Calculated properties

r2SCAN run on Cs2ZrGe2O7 (C2/c, no. 15) finished: CBM effective mass = 0.59 m0
r²SCAN+rVV10 run on Ga2I3 (P21/c, no. 14) finished: CBM effective mass = 2.50 m0
r2SCAN run on BaAl2TeO6 (C2/c, no. 15) finished: CBM effective mass = 5.20 m0
r²SCAN+U run on Cs2NiSF6 (I4/mmm, no. 139) finished: CBM effective mass = 3.80 m0
r2SCAN run on strontium orthoborate (Sr3(BO3)2) (Pnnm, no. 58) finished: CBM effective mass = 0.54 m0
r²SCAN+rVV10 run on Tl3PrY2Se6 (C2/m, no. 12) finished: CBM effective mass = 0.80 m0
r²SCAN+rVV10 run on La3AgGeSe7 (P63, no. 173) finished: CBM effective mass = 0.73 m0
r²SCAN+U run on BaGeMoO5 (C2/c) finished: CBM effective mass = 0.79 m0